Simulation summary

Crystal & Space group & Method & Result \\
\hline
Co3NiSi8 & Pm-3m & SevenNet-0 (machine-learned potential) & volume per atom 13 Å^3/atom \\
VAlZn$_4$O$_8$ & #10 & MACE-MPA-0 (machine-learned potential) & wavenumber of the lowest-lying optical phonon at the Brillouin zone centre (negative if imaginary) -199.7 cm^-1 \\